We ran r2SCAN on Co2 La3 Si4 (space group No. 12) and found that its elastic modulus c<sub>11</sub> is 147 GPa, its elastic modulus c<sub>12</sub> is 63.8 GPa, its elastic modulus c<sub>13</sub> is 45.1 GPa, its elastic modulus c<sub>22</sub> is 171 GPa, its elastic modulus c<sub>23</sub> is 20.0 GPa and its elastic modulus c<sub>33</sub> is 178 GPa.

We ran r2SCAN on Ag4 In5 La2 (space group No. 71) and found that its elastic modulus c<sub>11</sub> is 109 GPa, its elastic modulus c<sub>12</sub> is 47.2 GPa, its elastic modulus c<sub>13</sub> is 45.8 GPa, its elastic modulus c<sub>22</sub> is 70.9 GPa, its elastic modulus c<sub>23</sub> is 45.4 GPa and its elastic modulus c<sub>33</sub> is 137 GPa.

We ran r2SCAN+rVV10 on FrCu3S2 (space group P-3m1) and found that its elastic modulus c<sub>11</sub> is 39.6 GPa, its elastic modulus c<sub>12</sub> is 12.6 GPa, its elastic modulus c<sub>13</sub> is 17.8 GPa, its elastic modulus c<sub>33</sub> is 21.7 GPa, its elastic modulus c<sub>44</sub> is 18.8 GPa and its elastic modulus c<sub>14</sub> is -12.7 GPa.

We ran r2SCAN+U on Ca1 O6 W2 (space group No. 12) and found that its elastic modulus c<sub>46</sub> is 14.4 GPa.